First-principles data

r2SCAN + SOC gives Rb2AgF3 (C2/c) a r2SCAN E_g w/ SOC of 2.85 eV.

r²SCAN gives Ag4Zn5Al2 (P2/m) a zz component of the Al electric-field-gradient tensor in its principal axis system of 1.22 ×10²¹ V/m², a η of the EFG at Al of 0.68, an Al quadrupolar coupling constant C_Q (absolute value) of 4.34 MHz and a frequency of the uppermost Al NQR line of 1.21 MHz.

r2SCAN+rVV10 gives lanthanum sesquiselenide (Pnma) a formation energy from the elements of -2.36 eV per atom. Measurements on La2Se3 (I-43d) find a formation enthalpy of -933.5 kJ/mol.

r2SCAN+rVV10 gives C8H18N10S2 (P-1) a C44 of 5.1 GPa, a C55 of 8.8 GPa, a C66 of 5.5 GPa, a C14 of -1.7 GPa, a C15 of 1.3 GPa and a C16 of -1.7 GPa.

r2SCAN+U gives ZnNiCoF6 (P-31c) an effective mass of electrons of 9.60 mₑ.

r²SCAN gives Ba2Cu2CmNbO8 (P4/mmm) a calculated band-gap energy of 0.30 eV.

r2SCAN+rVV10 predicts that C18H18O2S2 (P2_1/c) has a m_h* along b of 1.1 mₑ.

r²SCAN gives SrRhIr (Imma) a reflectance at 450 nm of 59 %, a reflectance at 550 nm of 71 %, a reflectance at 633 nm of 71 % and a reflectance at 650 nm of 71 %.

r²SCAN predicts that YCuPb (P63mc) has a mean Y Bader volume of 16.6 Å3, a mean Cu Bader volume of 18.9 Å3 and a mean Pb Bader volume of 31.7 Å3.

r²SCAN predicts that LaMg2Sn2 (I4/mmm) has a Mg quadrupolar coupling constant C_Q (absolute value) of 0.518 MHz, a frequency of the uppermost Mg NQR line of 0.155 MHz, a zz component of the Sn electric-field-gradient tensor in its principal axis system of 15.9 ×10²¹ V/m² and a η of the EFG at Sn of 0.00.

r²SCAN gives Cs2NaFeH6 (P-3m1) an electron effective mass for density of states calculations of 8.1 mₑ, a conduction-band effective DOS at 300 K of 5.8e+20 per cm³, an energy separation to the next conduction band of the same spin of 0.44 eV, a hole density-of-states effective mass of 22 mₑ, a N_v at 300 K of 2.6e+21 per cm³ and a separation of the two highest valence bands in the VBM spin channel of 0.10 eV.

r²SCAN gives Sc3NbPd12 (P4/mmm) an ε_2 at 0.5 eV excluding the intraband (Drude) term of 23, an ε_2 at 0.75 eV excluding the intraband (Drude) term of 14, an ε_2 at 1 eV excluding the intraband (Drude) term of 13, an ε_2 at 1.25 eV excluding the intraband (Drude) term of 18, an ε_2 at 1.5 eV excluding the intraband (Drude) term of 30 and an ε_2 at 2 eV excluding the intraband (Drude) term of 30.

r²SCAN gives CaScCu2Ga2 (P-3m1) a formation energy from the elements of -0.50 eV per atom.

r2SCAN+rVV10 predicts that KAg2YBr6 (R3) has a zz component of the K electric-field-gradient tensor in its principal axis system of 0.57 ×10²¹ V/m², a η of the EFG at K of 0.00, a K quadrupolar coupling constant C_Q (absolute value) of 0.830 MHz, a frequency of the uppermost K NQR line of 0.415 MHz, a zz component of the Y electric-field-gradient tensor in its principal axis system of -0.152 ×10²¹ V/m² and a η of the EFG at Y of 0.00.

r²SCAN predicts that Na2PbNpO6 (P21/c) has a formation energy from the elements of -2.14 eV per atom.

r²SCAN gives NaZnMoO4(OH) (Pnma) an average QTAIM charge of Na of 0.91 e, an average QTAIM charge of Zn of 1.41 e, an average QTAIM charge of Mo of 2.70 e, an average QTAIM charge of O of -1.13 e and an average QTAIM charge of H of 0.62 e.